[r2SCAN] Rh Σ5 (001) twist GB (fcc) with Hf, one solute atom per 0.72 nm² (remark: not checked against measurements): solute segregation energy at the fracture surface, lowest-energy site of both surfaces, relative to a substitutional site in bulk Rh (negative means attraction to the surface) = -0.37 eV
[r²SCAN on HSE06 geometries] ferroelectric orthorhombic hafnium oxide, defect pair of a Ti atom occupying a Hf lattice site and an interstitial H atom, charge 0, spin 1/2, about C1 symmetry, nucleus: O with 1 Ti at 2.09 Å and 3 Hf at 2.11 to 2.21 Å, 2.09 Å from the atom with the most spin (remark: the electron may be partly the host's own): e²qQ/h for ¹⁷O = -1.38 MHz, Voronoi spin population of the atom = 0.005 electrons
[r²SCAN on r²SCAN+rVV10 geometries] bare monoclinic ZrO2(-111), surface Zr atom (bonded to 6 O, and to N of the adsorbate; 0.9 Å below the adsorbate-free surface's top heavy atom; one of 2 alike) beside intact adsorbed Sn(NMe2)4, coverage 0.75 per nm² (remark: less sure, as electrons probably drifted into a level that the hole pulls down): QTAIM charge of Zr in the presence of the core hole, including the hole's charge = 2.63 e
[r2SCAN] added oxygen atom in amorphous Ni55W45, in one cell, at the highest saddle of the easiest endless path, with nearby atoms Ni 1.85, W 2.04, W 2.05, W 2.07, Ni 2.14, W 2.49 Å away (remark: a learned potential made the glass): atoms-in-molecules (AIM) net charge on the O atom = -1.21 e, rough estimate of the partial volume of oxygen = 8.2 Å³, largest displacement of any host atom (here Ni) = 0.52 Å
[ωB97X-D3(BJ)] intermediate of the gas-phase ligand exchange Hf(N(CH3)2)3Cp + AlH3 → HfH(N(CH3)2)2Cp + AlH2(N(CH3)2), singlet, with both the old and the new bonds: S − ΣS(free reactants) at 298 K, 1 bar = -190.9 J/(mol K), r(Hf–Al) for the extra bond linking the two reactants = 3.03 Å, Mayer bond index of the additional Hf–Al bond joining the two reactants = 0.21, net charge of the first reactant fragment from Hirshfeld population analysis = 0.17 e
[PBEsol ΔSCF on r²SCAN+rVV10 geometries] bare hexagonal La2O3(0001), surface O atom (bonded to 3 La, and to C of the adsorbate; 0.4 Å above the adsorbate-free surface's top heavy atom) beside intact adsorbed hexafluoroacetylacetone (enol), coverage 0.83 per nm² (remark: its lab check passed, but had no case like this; the substrate's O line converged slowly; a little less sure, as it converged slowly): ΔBE(O 1s) vs. the substrate peak = 2.37 eV
[r²SCAN with semicore states] amorphous In-Ga-Zn oxide (In:Ga:Zn = 1:2:1), O atom (bonded to 2 Ga and 1 Zn at 1.84 to 1.88 Å), defect-free, quenched sample 8 (remark: such values missed their lab check; a learned potential made the glass): oxygen-17 quadrupolar coupling C_Q = 6.00 MHz
[r2SCAN] Zn_Al substitutional defect at the Σ5 (310)[001] symmetric tilt GB in CuAl2 (θ), substituting on the most open Al site, one solute atom per 0.91 nm² (remark: not checked against measurements): segregation energy relative to a substitutional site in bulk CuAl2 (negative = favorable segregation) = -0.19 eV
[r²SCAN with semicore states] amorphous In-Ga oxide (In:Ga = 1:5), Ga atom (bonded to 6 O at 1.86 to 2.15 Å), defect-free, quenched sample 7 (remark: such values missed their lab check; a learned potential made the glass): NQCC C_Q for Ga-71 = -27.4 MHz
[rev-vdW-DF2] Ir(111) (clean surface), ordered monolayer of the phosphonic acid C18H39O3P (R-PO(OH)2 → RPO3H* + ½ H2, R = octadecyl), 3.93 molecules per nm², 1 per cell (remark: not checked against measurements; a thicker slab probably binds a little more strongly): monolayer formation energy per molecule from the uncoated substrate and the vapor (negative values favorable) = -2.75 eV, area-normalized reaction energy with respect to the uncoated substrate and the vapor (negative values favorable) = -10.8 eV/nm²
[r²SCAN with semicore states] amorphous Ga-Zn-O with Ga:Zn = 1:5, Zn atom (bonded to 5 O at 1.91 to 2.48 Å), defect-free, quenched sample 3 (remark: such values missed their lab check; a learned potential made the glass; the sign means little, as η is near 1): ⁶⁷Zn NMR quadrupolar coupling parameter C_Q = 24.3 MHz
[PBE0-D3(BJ)//ωB97X-D3(BJ)] post-reaction complex of the gas-phase protolysis AlH2F + H2 → AlH3 + HF, singlet (remark: not checked against measurements): relative enthalpy at 298 K (vs. separated reactants) = 132.5 kJ/mol
[r2SCAN] zinc-blende GaP (space group F-43m), vanadium (V, which isn't a vacancy) on Ga's site, net spin 2 μB at charge 0 and 3 μB at charge -1 (remark: from an extrapolated curve; such barriers missed their lab check, and real ones can be far lower): classical electron capture barrier at charge 0 from the configuration coordinate diagram = 0.10 eV, classical hole capture barrier at charge -1 from the configuration coordinate diagram = 2.49 eV
[r²SCAN on r²SCAN+rVV10 geometries] adsorbate-free Co (0001) facet, surface Co atom (bonded to 9 Co, and to Se of the adsorbate; 0.1 Å above the adsorbate-free surface's top heavy atom; one of 3 alike) beside reacted H2Se (split into Se (on Co) and 2 × H (on Co)), coverage 1.19 per nm² (remark: other products may be lower): ground-state QTAIM charge of Co = 0.06 e, QTAIM charge of Co in the presence of the core hole, including the hole's charge = -0.06 e, local spin magnetic moment on Co in the ground state = 1.76 Bohr magnetons, Co local magnetic moment (spin part, with core hole) = 0.43 Bohr magnetons
[r2SCAN] amorphous InGaZnO_x (In/Ga/Zn molar ratio 4/1/1), Zn atom (bonded to 4 O; 2.43 Å from the defect) at interstitial H (charge +1; as a hydroxyl; nearest metals Zn at 2.4 Å, Ga at 2.5 Å, In at 2.6 Å, In at 2.8 Å and In at 2.9 Å) (remark: not checked against measurements; a learned potential made the glass; without the cell's charged background, about 0.2 eV higher per unit of positive charge; with the core hole its sign may differ): Zn 1s XPS binding energy shift (initial-state approximation) referenced to the mean of all Zn sites in the defect-free film = 0.22 eV, Zn 1s binding energy shift in the initial-state approximation, relative to the same atom without the defect = 0.27 eV
[HSE06] a Si vacancy near the interface of Al2O3 on 4H-SiC(0001), 0.8 Å into the 4H-SiC from interface 1, the Si face, (0001), of 4H-SiC against Al2O3, at a site bonded to 3 C + 1 O (remark: one site in one model; the defect moves or rebonds away from this site; includes a wider rearrangement of the stack; not converged with the cell's size; this method missed its lab check): effective correlation energy U (negative for negative-U behavior), charge state -3 = 0.63 eV
[RPBE//rev-vdW-DF2] the reaction Ni(dmap)2(g) + 3 SiH2I2(g) → NiSi(s) + 2 SiI3OCH(CH2N(CH3)2)(CH3)(g) + 3 H2(g), dmap: 1-dimethylamino-2-propoxide (remark: this method missed its lab check, putting depositions too far uphill): ΔE_el for the reaction = -2.98 eV, Gibbs free energy change at 200 °C for gaseous reactants and products each at 1 bar = -3.37 eV, Gibbs free energy change at 300 °C for gaseous reactants and products each at 1 bar = -3.45 eV, Gibbs free energy change at 400 °C for gaseous reactants and products each at 1 bar = -3.53 eV
[r2SCAN] Mo (molybdenum) (space group Im-3m, cubic), ordered Fe-for-Mo substitution (1 per 16 Mo sites), neutral Mo15Fe cell of symmetry Pm-3m, in tension along [100], other stresses relaxed (remark: not checked against measurements; earlier instabilities weren't tested): ideal strength in tension (first peak of the true stress vs. strain curve) = 27.8 GPa, ε_eng at peak tensile stress = 12.5 %, change in ideal tensile strength relative to the pure host = -11.8 %
[r²SCAN+rVV10] α-cristobalite SiO2(101) surface with 4.9 single silanol groups per nm², band of the O-C stretch of CH2 bonded to C and O (mixed with the skeletal bend at CH2 bonded to C and O; rock of CH2 bonded to C and O; the lower in wavenumber of 2 such; one mode per cell) at the reacting site after the step O-HfCl3* + glycol → O-HfCl2(OCH2CH2OH)* + HCl (earlier: HfCl4 binds at O-H and loses Cl as HCl), 1.6 nm² cell (remark: the product may have lower forms): mean bond length ⟨r⟩ of the stretching bonds = 1.450 Å, axial component of the bond's Cartesian interatomic force constant = 16.7 eV/Å², relative contribution of the named vibration to the band = 33 %
[detailed balance with unit sticking on RPBE//rev-vdW-DF2] Al(CH3)ClI on η2-CuAl(001), Al/Cu termination, axes chosen so that b < c < a (remark: the same calculation in rev-vdW-DF2 missed its lab check on binding energies): log10 of the desorption rate constant in s⁻¹ at 200 °C = 5.0, log10 of the desorption rate constant in s⁻¹ at 300 °C = 7.2, log10 of the desorption rate constant in s⁻¹ at 400 °C = 8.7
[PBE0-D3(BJ)/SMD//B3LYP-D4] aqueous-phase Nb–N bond scission by F⁻ in the model cluster NbO(OH)2-NHNbO(OH)2 for the oxidised surface of niobium nitride, 3 further explicit waters, etchant at 1 mol/L, a path on which the metal first binds the new group (remark: this method missed its lab check; the metal has fewer neighbors than in many solids, so may react far more easily than its film; the metal may hold too few waters; ωB97M-V's barriers on metals are below measured ones; forms with a further bridge, which can be much lower, were left out): activation free energy at 25 °C (largest rise from the reactants or any earlier minimum) = 28.6 kJ/mol, log10 of the per-bond transition state theory rate in s⁻¹ at 25 °C in 1 M etchant = 7.8
[HSE06] V_O defect in amorphous In-Ga-Sn oxide, In/Ga/Sn = 4/1/1, 22 sampled sites that can trap electrons, Fermi level at the conduction band minimum (remark: a learned potential made the glass; not checked against measurements): fraction of sites with thermodynamically stable charge state +2 = 86 %, fraction of sites with thermodynamically stable charge state 0 = 14 %
[r²SCAN+rVV10] freestanding (111)-oriented nonpolar Pbcn Hf0.5Zr0.5O2 thin film with a thickness of 5 cation layers, indexed on a 4.9 × 5.7 × 5.2 Å cell, Hf and Zr in alternate planes, with 2 × (O replaced by NH) on each face per 48 Å² cell (remark: not checked against measurements; it may have no barrier to the lower form; sensitive to the arrangement of H; only metastable): abs(E_vac(top face) − E_vac(bottom face)) = 0.13 eV
[detailed balance with unit sticking on r²SCAN+rVV10//rev-vdW-DF2] Al(C2H5)2I(ads) on Al3Sc(111) with Al/Sc termination (remark: the same calculation in rev-vdW-DF2 missed its lab check on binding energies; an adsorbate has partly split; some starts fell apart, so it may be short-lived): log10 of the desorption rate constant in s⁻¹ at 300 °C = -0.1, log10 of the desorption rate constant in s⁻¹ at 400 °C = 2.5
[binary-encounter-Bethe (BEB) theory on Hartree-Fock orbitals with an ωB97M-V threshold] gaseous FeS, name: iron monosulfide (remark: not checked against measurements): maximum total electron ionization cross section σ_max = 8.32 Å², electron energy at which the ionization cross section peaks = 56 eV
[HSE06-D3(BJ)//r²SCAN+rVV10] otherwise Cl-terminated Si(001)-(2×1), reaction P(SiH3)3(g) → P(SiH3)2* + SiH3* (dissociative adsorption) at the two atoms of one dimer (bare Si and bare Si), 2.36 nm² cell (remark: its k-points omit Γ, so the gap may be too wide): calculated thin-slab E_g including surface states prior to reaction = 1.56 eV, highest occupied level of the slab relative to the vacuum level before the reaction = -6.31 eV, E_LUMO of the slab vs. vacuum (before the step) = -4.75 eV, calculated electronic gap of the thin slab model with its surface states in the TS structure = 1.72 eV, calculated HOMO–LUMO gap of the thin slab with adsorbed reaction products (including surface states) = 2.27 eV
[r²SCAN+rVV10] Ge(100)-(2×1) saturated with coadsorbed OH and H (one of each per dimer, OH in a same-side arrangement along the row), etch step (*Ge)2(*GeH)Ge(OH) + HBr(g) → (*Ge)2(*GeH)GeBr + H2O(g) (HBr replacing OH), at the Ge that starts bonded to O at 1.80, Ge at 2.44, Ge at 2.45 and Ge at 2.52 Å, whose 1.80 Å bond breaks, 1.28 nm² cell (remark: this method missed its lab check on barriers; a higher saddle may lie on the way; the saddle covers only a later part of the step): relative TS energy (separated reactants = 0) = -0.79 eV, effective activation energy E_a,eff (largest rise from any state to any subsequent state, desorption included) = 0.62 eV
[PBEsol on r²SCAN geometries] La_i in amorphous Mo2C, relaxed from the largest voids, mean over sites (remark: not checked against measurements; a learned potential made the glass): dissolution energy relative to bulk La = 1.47 eV
[collision-limit rate theory on ωB97M-V//ωB97X-D3(BJ)] gas-phase reaction Ti(NH2)3Cl + NH3 → Ti(NH2)4 + HCl (remark: this method missed its lab check on rates; no saddle was found, and the real rate may be far lower): log10 of the upper-bound bimolecular rate constant in cm³/(molecule·s) at 100 °C (high-pressure limit) = -23.0, log10 of the upper-bound bimolecular rate constant in cm³/(molecule·s) at 200 °C (high-pressure limit) = -20.0, log10 of the upper-bound bimolecular rate constant in cm³/(molecule·s) at 300 °C (high-pressure limit) = -18.0, log10 of the upper-bound bimolecular rate constant in cm³/(molecule·s) at 400 °C (high-pressure limit) = -16.6
[r2SCAN] amorphous Ga2O3 (a-Ga2O3), O atom (bonded to 3 Ga; 2.08 Å from the defect) at an O vacancy with one H 2.1 Å away (charge -1; as H on metal; the missing O was bonded to 3 Ga; the metals nearest to the vacant site are Ga at 1.4 Å, Ga at 1.6 Å, Ga at 2.2 Å, Ga at 3.2 Å and Ga at 3.6 Å) (remark: such values missed their lab check; a learned potential made the glass; metals trap two of the electrons): oxygen-17 quadrupolar coupling C_Q = 6.48 MHz, EFG asymmetry parameter η = 0.51
[PBEsol on r²SCAN geometries] Si0.5Ge0.5(100)-(2×1), with one H on each dimer atom, one impact of a neutral 25 eV Ar atom, incident along the normal, on a line that passes 0.67 Å from H 1.4 Å above the top and 1.18 Å from Ge at the top, slab at 0 K (remark: not checked against measurements; a longer run might end differently; one trajectory, not a mean): net energy change after the Ar impact: relaxed slab with the Ar plus whatever left it at rest, minus pristine slab plus free Ar = 8.47 eV
[LAK on r²SCAN geometries] amorphous In-Zn-O with In:Zn = 1:3, O atom (bonded to 2 In and 2 Zn; 3.25 Å from the defect) at an O vacancy (charge +2; the missing O was bonded to 1 In and 3 Zn; nearest metals Zn at 2.2 Å, Zn at 2.4 Å, Zn at 2.4 Å, In at 2.6 Å and Zn at 3.1 Å) (remark: such values missed their lab check; a learned potential made the glass): oxygen-17 quadrupolar coupling C_Q = -2.64 MHz